{"compound": "reaction Rh(acac)(CO)2* + O* → Rh(acac)(CO)* + CO2* on Rh(111) precovered with 7.6 O per nm²", "system": "1.57 nm² cell, acac: acetylacetonate", "method": "harmonic transition-state theory on optB88-vdW//rev-vdW-DF2", "remark": "the same calculation in rev-vdW-DF2 missed its lab check on clean surfaces' barriers; the layer rearranges into a higher form than its reference, and a lower one may exist; the search may have missed a lower arrangement of the layer; the barrier may be too low, as DFT didn't follow the whole path; DFT didn't follow the whole path; may be too fast, as any rise to the separated fragments isn't counted", "base-10 logarithm of the per-site forward rate constant in s⁻¹ at 200 °C and unit coverages": 3.8, "base-10 logarithm of the per-site forward rate constant in s⁻¹ at 300 °C and unit coverages": 5.4, "base-10 logarithm of the per-site forward rate constant in s⁻¹ at 400 °C and unit coverages": 6.6}
{"compound": "dissociation of adsorbed CH3C(CH2)NH2 into adsorbed CH2C(CH2)NH2 and an adsorbed H atom on Ni-terminated δ-Ni2Si(100) (axes b < a < c)", "method": "harmonic transition-state theory on optB88-vdW//rev-vdW-DF2", "remark": "the same calculation in rev-vdW-DF2 missed its lab check on barriers", "log10 of the forward rate coefficient in s⁻¹ at 200 °C": 4.2, "log10 of the forward rate coefficient in s⁻¹ at 300 °C": 5.8, "log10 of the forward rate coefficient in s⁻¹ at 400 °C": 7.0, "log₁₀(k_−1/s⁻¹), reverse step, per site with θ = 1 for each reacting adsorbate, T = 300 °C": 7.5, "log10 of the reaction probability per incident gas molecule at 300 °C": 0.0}
{"compound": "NH3(ads) → NH2(ads) + H(ads) on the Ru(10-11) surface", "method": "harmonic transition-state theory on optB88-vdW//rev-vdW-DF2", "remark": "the same calculation in rev-vdW-DF2 missed its lab check on barriers", "log10 of the forward rate coefficient in s⁻¹ at 200 °C": 3.6, "log10 of the forward rate coefficient in s⁻¹ at 300 °C": 5.0, "log10 of the forward rate coefficient in s⁻¹ at 400 °C": 6.1, "log₁₀(k_−1/s⁻¹), reverse step, per site with θ = 1 for each reacting adsorbate, T = 300 °C": 1.6, "log10 of the reaction probability per incident gas molecule at 300 °C": -0.3}
{"compound": "decomposition of surface-bound SiH4 to surface-bound SiH3 and H on Mo(110) with 8.0 coadsorbed O atoms per nm²", "system": "in-plane cell area 1.12 nm²", "method": "harmonic transition-state theory on rev-vdW-DF2", "remark": "this method missed its lab check on clean surfaces' barriers; the layer rearranges into a higher form than its reference, and a lower one may exist; an adsorbed state may be short-lived; it may split as it lands", "log10 of the forward rate coefficient in s⁻¹ at 200 °C": 10.8, "log10 of the forward rate coefficient in s⁻¹ at 300 °C": 11.2, "log10 of the forward rate coefficient in s⁻¹ at 400 °C": 11.5}
{"compound": "the reaction CH3CCH* → CH3CC* + H* on Si-terminated CoSi2(111)", "method": "harmonic transition-state theory on optB88-vdW//rev-vdW-DF2", "remark": "the same calculation in rev-vdW-DF2 missed its lab check on barriers; a much lower path may exist", "log10 of the forward rate coefficient in s⁻¹ at 200 °C": -3.5, "log10 of the forward rate coefficient in s⁻¹ at 300 °C": -0.5, "log10 of the forward rate coefficient in s⁻¹ at 400 °C": 1.6, "log₁₀(k_−1/s⁻¹), reverse step, per site with θ = 1 for each reacting adsorbate, T = 300 °C": 5.3, "log10 of the reaction probability per incident gas molecule at 300 °C": 0.0}
{"compound": "reaction CH3CH(CH3)NC(CH3)NC(CH3)CH3* + O* → CH3CH(CH3)NC(CH3)NC(CH2)CH3* + OH* on the Cu(111) surface", "method": "harmonic transition-state theory on rev-vdW-DF2", "remark": "this method missed its lab check on barriers", "base-10 logarithm of the per-site forward rate constant in s⁻¹ at 200 °C and unit coverages": 13.0, "base-10 logarithm of the per-site forward rate constant in s⁻¹ at 300 °C and unit coverages": 13.1, "base-10 logarithm of the per-site forward rate constant in s⁻¹ at 400 °C and unit coverages": 13.1, "log₁₀(k_−1/s⁻¹), reverse step, per site with θ = 1 for each reacting adsorbate, T = 300 °C": 6.0}
{"compound": "the reaction SiCl2OCH(CH3)2* → SiClOCH(CH3)2* + Cl* on Si-terminated C54-TiSi2(111)", "method": "harmonic transition-state theory on rev-vdW-DF2", "remark": "this method missed its lab check on barriers", "log10 of the forward rate coefficient in s⁻¹ at 200 °C": 8.7, "log10 of the forward rate coefficient in s⁻¹ at 300 °C": 9.4, "log10 of the forward rate coefficient in s⁻¹ at 400 °C": 9.9, "log₁₀(k_−1/s⁻¹), reverse step, per site with θ = 1 for each reacting adsorbate, T = 300 °C": 11.5}
{"compound": "*SiClN(C(CH3)(NCH3))(CH3) dissociation to *Me-amd + *SiCl on the Si termination of IrSi(011) (unit cell with b < a < c)", "system": "Me-amd: N,N'-dimethylacetamidinate", "method": "harmonic transition-state theory on RPBE//rev-vdW-DF2", "log10 of the forward rate coefficient in s⁻¹ at 200 °C": 1.1, "log10 of the forward rate coefficient in s⁻¹ at 300 °C": 3.1, "log10 of the forward rate coefficient in s⁻¹ at 400 °C": 4.5, "log₁₀(k_−1/s⁻¹), reverse step, per site with θ = 1 for each reacting adsorbate, T = 300 °C": 4.2}
{"compound": "reaction Ir(cod)(Cp)* + H* → Ir(cod)* + CpH* on Ir(111)", "system": "cod: 1,5-cyclooctadiene", "method": "harmonic transition-state theory on RPBE//rev-vdW-DF2", "remark": "the path may rise further; only an estimate, as no saddle converged", "base-10 logarithm of the per-site forward rate constant in s⁻¹ at 200 °C and unit coverages": -1.5, "base-10 logarithm of the per-site forward rate constant in s⁻¹ at 300 °C and unit coverages": 1.0, "base-10 logarithm of the per-site forward rate constant in s⁻¹ at 400 °C and unit coverages": 2.8, "log₁₀(k_−1/s⁻¹), reverse step, per site with θ = 1 for each reacting adsorbate, T = 300 °C": -14.0}
{"compound": "the reaction CH3I* → CH3* + I* on W(110)", "method": "harmonic transition-state theory on r²SCAN+rVV10//rev-vdW-DF2", "remark": "the same calculation in rev-vdW-DF2 missed its lab check on barriers", "log10 of the forward rate coefficient in s⁻¹ at 200 °C": 10.7, "log10 of the forward rate coefficient in s⁻¹ at 300 °C": 11.1, "log10 of the forward rate coefficient in s⁻¹ at 400 °C": 11.4, "log₁₀(k_−1/s⁻¹), reverse step, per site with θ = 1 for each reacting adsorbate, T = 300 °C": -10.0, "log10 of the reaction probability per incident gas molecule at 300 °C": 0.0}
{"compound": "surface reaction NH2_ads + O_ads → NH_ads + OH_ads on Si-terminated tetragonal MoSi2(112)", "method": "harmonic transition-state theory on RPBE//rev-vdW-DF2", "remark": "a much lower path may exist", "base-10 logarithm of the per-site forward rate constant in s⁻¹ at 200 °C and unit coverages": 1.2, "base-10 logarithm of the per-site forward rate constant in s⁻¹ at 300 °C and unit coverages": 3.1, "base-10 logarithm of the per-site forward rate constant in s⁻¹ at 400 °C and unit coverages": 4.4, "log₁₀(k_−1/s⁻¹), reverse step, per site with θ = 1 for each reacting adsorbate, T = 300 °C": 3.1}
{"compound": "dissociation of adsorbed SiHOC(CH3)(CHC(CH3)(O)) into adsorbed SiOC(CH3)(CHC(CH3)(O)) and an adsorbed H atom on the Si-terminated (111) surface of NiSi2", "method": "harmonic transition-state theory on r²SCAN+rVV10//rev-vdW-DF2", "remark": "the same calculation in rev-vdW-DF2 missed its lab check on barriers", "log10 of the forward rate coefficient in s⁻¹ at 200 °C": 5.2, "log10 of the forward rate coefficient in s⁻¹ at 300 °C": 6.7, "log10 of the forward rate coefficient in s⁻¹ at 400 °C": 7.7, "log₁₀(k_−1/s⁻¹), reverse step, per site with θ = 1 for each reacting adsorbate, T = 300 °C": 8.1}